DFT results

Crystal, Symmetry, System, Functional, Remark, Result
SnCdS₂, P3̄m1, with the lattice vectors of SnHgS₂, WC, -, DOS near EF (about ±0.2 eV) 0.197 states/eV per atom; average electron speed at the Fermi level 4.249 10⁵ m/s
NiAg₂Al₃, P3m1, -, optPBE-vdW, -, V/N 15.9 Å³ per atom
Mg₃WN₄, C2/m, biaxially strained by -0.5% in the (001) plane, MACE-MPA-0 (machine-learned potential), -, energy difference ΔE with respect to the unstrained lattice 0.234 meV atom⁻¹; mean in-plane stress (negative in compression) -0.587 GPa
HfTi₃C₃Si, R3m, -, r2SCAN meta-GGA, -, ρ_calc 6.528 g/cm3; mean nearest-neighbour (NN) spacing 2.216 angstrom; lattice constant a 3.141 angstrom; lattice constant c 34.49 angstrom; mean first-shell distance at the Ti site 2.157 angstrom
Hf₄CrC₂N₃, I4mm, -, MACE-MPA-0 (machine-learned potential), not the ground state, V/N 11.3 Å³ per atom
RuPtAl2, P4/mmm, -, DFT-LDA, -, calculated band gap Eg 0.00 eV
CoPd, Pmma, at 20 GPa, HSE06 hybrid DFT, -, V/N 12.6 Å³ per atom
Be₂CuAlTe₄, I4̄2m, -, GGA-PBEsol, -, B0 59 GPa
Ru₃PtPdNi₇, Pmmm, with the lattice vectors of Fe₃PtPdNi₇, PBEsol+SOC, -, DOS near EF (about ±0.4 eV) 1.662 states/eV per atom
V8Ta, I4/mmm, +0.75% biaxial strain in the (001) plane, MACE-MPA-0 (machine-learned potential), -, V/N 14.0 Å³ per atom
Hf₃FeIr₂, P4/mmm, -, DFT-LDA, doubtful, DOS near EF (about ±0.2 eV) 0.855 states/eV per atom
FeCo₃Pd, P1̄, "62% unlike-species pairs, P1̄ ordering", GGA-PBEsol, -, total magnetic moment per atom 1.58 μB per atom
Al₄GeSb₂Se, I4̄2m, -, GGA-PBEsol, doubtful, ε(0) 14.3
ordered Ba₀.₅Sr₀.₅Ga, P1̄, "67% unlike-species pairs, P1̄ ordering", r2SCAN meta-GGA, "doubtful: the cells may differ in a second way, such as a distortion that only some of them made, so their differences needn't come from the stated change", ρ_calc 4.101 g/cm3
Mg₂Ga₂O₅, P6₃/mmc, -, GGA-PBEsol, -, formation energy from the elements -2.26 eV atom⁻¹
C28H26Pb2, P-1, -, DFT-LDA, doubtful: it includes the strain energy of another functional's geometry, formation energy from the elements 0.14 eV atom⁻¹